Computed values

According to HISS, an O vacancy with added 2 H near the interface of amorphous Al2O3 on ZnO(11-20) (0.5 Å into the ZnO from interface 1) (remark: one site in one model; shallow levels aren't counted; the passivant doesn't stay bonded at the defect; a nearby site is lower; a lower state of another sort isn't counted) has a lowest-energy charge state with the Fermi level at the ZnO valence band edge of 4 e and a stable charge q at the ZnO conduction-band edge Fermi level position of 2 e.